r2SCAN on r2SCAN+rVV10 geometries gives reacted SF4 (split into FS (on Si) and 3 × F (on Si)) on bare Si(100) p(2×2) surface with tilted dimers (adsorption density 0.85 nm⁻²) (remark: other products may be lower) a ΔE_vac relative to the adsorbate-free surface of 0.73 eV. r2SCAN on r2SCAN+rVV10 geometries gives the adsorbed product of the step O-Zr(C5H5)(NMe2)2* + NH3 → O-Zr(C5H5)(NH2)(NMe2)* + HNMe2 (earlier: ZrCp(NMe2)3 binds at O-H and loses NMe2 as HNMe2) on OH-terminated α-cristobalite SiO₂(101) bearing 4.9 single Si–OH groups per square nanometer (adsorption density 0.61 nm⁻²) (remark: the product may have lower forms) a ΔE_vac relative to the adsorbate-free surface of -0.70 eV. r2SCAN on r2SCAN+rVV10 geometries gives adsorbed atomic O on hydroxylated α-Al2O3(0001), with 15.3 bridging OH per nm² (coverage 0.73 per nm²) a ΔE_vac relative to the adsorbate-free surface of 0.54 eV. r2SCAN on r2SCAN+rVV10 geometries gives intact adsorbed HfI4 on hydroxylated (-111) face of monoclinic-phase HfO₂ bearing 2.3 terminal and 2.3 bridging OH groups per square nanometer (adsorption density 0.76 nm⁻²) (remark: at best metastable, as a reacted form is lower; a bond of the surface opens) a ΔE_vac relative to the adsorbate-free surface of 0.38 eV.